First-principles data

compound & system & method & remark & transition-state energy (relative to the separated reactants) [eV] & activation barrier (from the adsorbed state) [eV] & reaction energy (from the separated reactants to the adsorbed products) [eV] & reaction energy (from the separated reactants to the separated products) [eV] \\
\hline
amorphous SiO₂ with 4.1×10¹⁴ OH/cm² & reaction O-H* + MoO2Cl2 → O-MoO2Cl* + HCl at a full inhibitor layer of (3-aminopropyl)triethoxysilane (bound by APTES + H* → SiC7H18NO2* + C2H6O; 1.4 per nm²), less one molecule per cell,, in-plane cell area 1.45 nm² & optB88-vdW//r2SCAN+rVV10 & not checked against measurements; one patch of a glass that a learned potential made; the slab has a lower form & 0.04 & 1.26 & -0.60 & -0.22 \\